{"formula": "clean (110) surface of GaP", "case": "reaction Al (adatom) + Ga (top layer) → Al (top layer) + Ga (adatom) (incorporation of an adatom), A = 1.25 nm² per surface cell", "xc": "r2SCAN+rVV10", "Bader atomic charge of the Al adatom [e]": 1.38, "net Bader charge of the top-layer Al atom [e]": 2.09}